Simulation summary

NbMoSe4 [Cm], two-dimensional structure, 3 ML / PBE+D3(BJ) / cleavage energy E_cl 0.7 J/m2
CdAs [Pbca] / PET-OMat-S (machine-learned potential) / volume 25 Å^3/atom